DFT results

With GGA-PBEsol, we obtain for the (001) facet of cubic zirconium mononitride (film thickness 15.9 Å) a mean distance to the nearest neighbour of 2.243 Å, a distance between the film's outermost nuclei of 13.79 Å and a shortest distance between two atoms of 2.160 Å.
Calculations on MnFePdNi3Pt2 (No. 38) with MACE-MPA-0 (machine-learned potential) yield a shear modulus (Hill average) of 88.97 GPa, a Young's modulus (Hill average) of 232.1 GPa, a highest zone-centre vibration of the computed cell of 238.1 cm⁻¹ and an energy of mixing from MnFePdNi5 and MnFePdPt5 in the Amm2 structure of -35.78 meV/atom.